DFT results

crystal	symmetry	system	method	remark	result	lab value
La3YNi8	Cm	neutral nickel vacancy (V(Ni)) (site 4 of 4), 36-atom cell, from the pure elements	BEEF-vdW	doubtful: it includes the strain energy of another functional's geometry	formation energy 1.68 eV	-
Cd3HgTe4	P-4m2	-	HSE06	-	calculated widest gap near the Fermi level 1.070 eV; calculated gap between filled and empty levels 1.070 eV	Cd0.75Hg0.25Te (alloy, F-43m): optical gap = 1.03 eV (film, electrodeposited, annealed at 300 C, optical absorption)
TaNbCrRu	P4mm	(110) surface, 4.4 Å film	PBEsol	-	density of states within about 0.2 eV of the Fermi level 1.152 states/eV per atom; spin polarisation near the Fermi level -10.34 %; largest spin moment on one atom 0.947 μB	-
Zn6S2SeTe3	Cm	neutral tellurium vacancy (V(Te)) (site 3 of 3), 36-atom cell, from the pure elements	PBEsol	-	formation energy 2.56 eV	-
Mg4LaCu	P-62m	neutral magnesium vacancy (V(Mg)) (next to 2 Cu, 2 La and 8 Mg), 54-atom cell	PBEsol	-	density of states within about 0.4 eV of the Fermi level 0.674 states/eV per atom	-
MgC5P2H16O9Cl2	P-1	-	TASK	-	calculated widest gap near the Fermi level 5.686 eV; calculated gap between filled and empty levels 5.686 eV	-
ordered Sn0.6Si0.4	Imma	neutral tin-on-silicon antisite defect (Sn(Si)) (site 1 of 2), 30-atom cell	r2SCAN	-	mean outward shift of the defect site's first shell of neighbours 0.179 Å; largest shift of a host atom 0.186 Å	-
Sc2Ir3Rh3B4	P2/m	palladium-for-rhodium substitution (Pd(Rh)) (site 1 of 3), 1 in 6	BLYP	doubtful: it includes the strain energy of another functional's geometry	substitution energy 0.54 eV	-
BaY3Ru	P63/mmc	(10-10) surface, 13.4 Å film	r2SCAN	-	mean distance to the nearest neighbour 2.939 Å; distance between the film's outermost nuclei 12.26 Å; shortest distance between two atoms 2.646 Å	-
La2Zr3Zn2	R3m	-	PBEsol	-	volume 23.6 Å³/atom	-
Mn2Au9Ag	P4/mmm	neutral manganese-on-gold antisite defect (Mn(Au)) (site 1 of 4), 24-atom cell	PBEsol+DMFT	not the ground state	largest lasting moment of a d shell in the paramagnet 4.065 μB; largest instantaneous moment of a d shell 4.135 μB	-
Ba4NiSbO8	Cmmm	neutral oxygen vacancy (V(O)) (next to 1 Sb), 28-atom cell, from the pure elements	PBEsol	-	formation energy 3.48 eV	-
Ag3AuSn4	Cmce	-	SevenNet-l3i5 (machine-learned potential)	-	transverse speed of sound in a polycrystal 1.060 km/s; elastic Debye temperature 124.6 K	-
ordered InAs0.4Sb0.6	Cm	neutral oxygen at an interstitial site (O(i)), 30-atom cell	LDA	-	calculated gap between filled and empty levels 0.000 eV	-
Ti3Cr2N5	Immm	(001)-oriented surface, 21.9 Å film	PBEsol	-	density of states within about 0.2 eV of the Fermi level 0.378 states/eV per atom; spin polarisation near the Fermi level -15.29 %; largest spin moment on one atom 1.876 μB	-
CaZn3Ga	Fmm2	-	PBEsol	-	volume 18.4 Å³/atom	-
ordered ScAs0.25Sb0.75	Cmmm	germanium-for-arsenic substitution (Ge(As)), 1 in 4	SOGGA	-	density of states within about 0.4 eV of the Fermi level 0.240 states/eV per atom	-
CsVSe3	C2221	-	PBEsol	-	calculated gap between filled and empty levels 0.000 eV	-
Co2Ni3Cu2	I4mm	-	SOGGA	-	net magnetic moment 0.71 μB/atom	-
Mg2CdSe2Te	Cmc21	-	PBEsol+D3	doubtful: it includes the strain energy of another functional's geometry	formation energy -0.88 eV/atom	-
ordered PbSe0.5Te0.5	I4_1/amd	(100)-oriented surface, 6.3 Å film	BLYP	-	ionization energy 4.19 eV	-
Li2PtBr6	P-31m	-	rVV10	-	lowest optical phonon at the zone centre (negative if imaginary) 50.46 cm⁻¹	-
IrAsTe	P2_1/c	(100)-oriented surface, 12.4 Å film	LDA	-	calculated band gap 0.47 eV	-
Ta3Pt	Pm-3n	copper-for-platinum substitution (Cu(Pt)), 1 in 8	PBEsol	-	density of states within about 0.4 eV of the Fermi level 0.955 states/eV per atom	-